Calculated properties

* La₂Al₂Pb₃Ge (space group P3m1): GGA-PBEsol bulk modulus K 52 GPa
* CrMn₂Ni (space group Fm3̄m): GGA-PBEsol (remark: doubtful) bulk modulus K 181 GPa